Calculated properties

We ran ωB97X-D3(BJ) on gaseous SiCpCl3⁺ (doublet, cation of: trichloro(cyclopentadienyl)silane) and found that its widest angle at silicon between chlorine and a cyclopentadienyl ring centroid is 117 degrees.